DD-RSH-CAM run on antimonselite (Sb2Se3), gallium-for-antimony substitution, substitutional on Wyckoff letter c (multiplicity 4), selenium coordination number 5, mean neighbour distance 2.84 Å finished: minimum Ga–Se interatomic distance in charge state 0 = 2.39 angstrom, Δr(Ga) from the lattice site, q = 0 = 0.78 angstrom, minimum Ga–Se interatomic distance in charge state -2 = 2.77 angstrom, Δr(Ga) from the lattice site, q = -2 = 0.32 angstrom
r2SCAN+rVV10 run on monoclinic As2Se3, gallium-for-arsenic substitution, 4e site, 3-fold Se coordination, ⟨d⟩ = 2.42 Å finished: minimum Ga–Se interatomic distance in charge state 0 = 2.38 angstrom, Δr(Ga) from the lattice site, q = 0 = 0.53 angstrom, minimum Ga–Se interatomic distance in charge state -2 = 2.60 angstrom, Δr(Ga) from the lattice site, q = -2 = 0.25 angstrom